compound; case; theory; remark; final-state energy on the reaction path, measured from the unreacted neutral site and isolated H₂O [eV]
near-interface Al-O bond (regular, non-defective) in the Al₂O₃/Ge(001) stack; 0.9 Å into the amorphous Al2O3 from interface 1, the upper (001) face of Ge against Al2O3, total charge 0, reaction: Al-O + H2O → Al-OH + H-O; DFT-HSE06; "one path at one site in one model; an end point may not be fully relaxed; the end is hardly a minimum; not checked against measurements"; 0.35